Calculated properties

Task: estimate the r2SCAN meta-GGA result for tetragonal LuScAs2O8 [I-4m2] (+3% shear strain between [001] and [100]).
Answer: lowest optical-branch frequency at the BZ center (negative for an imaginary mode) 90.97 cm^-1, average high-frequency dielectric constant 3.644 and long-wavelength index of refraction (isotropic average) 1.909

Task: estimate the r2SCAN+SOC result for orthorhombic Hf2Nb2CN [Cmmm].
Answer: atomic volume 15 Å3/atom

Q: What does HSE06 hybrid DFT give for K4H2ClBr [P2/m] (+1.5% biaxial strain in the (001) plane)?
A: The calculated bandgap energy is 4.6 eV.

Q: What does r2SCAN+rVV10 give for HfAg5 [P4/mmm]?
A: The average DOS within approximately ±0.2 eV of the Fermi level is 0.522 states/eV per atom.